With DFT-r2SCAN, we obtain for an O atom (bonded to 1 In, 1 Ga and 1 Zn; 2.16 Å from the defect) at interstitial H (charge +1; as a hydroxyl; nearest metals Ga at 2.4 Å, Zn at 2.5 Å, Zn at 2.7 Å, Zn at 2.7 Å and Zn at 3.2 Å) in low-density a-InGaZnO₄ (ρ = 4.75 g/cm³) (remark: not checked against measurements; a learned potential made the glass; without the cell's charged background, about 0.2 eV higher per unit of positive charge; with the core hole its sign may differ) a ΔEB(O 1s, initial state) with respect to the pristine-film O average of -0.04 eV and an O 1s binding energy shift without final-state effects, relative to the same atom in the absence of the defect of 0.30 eV.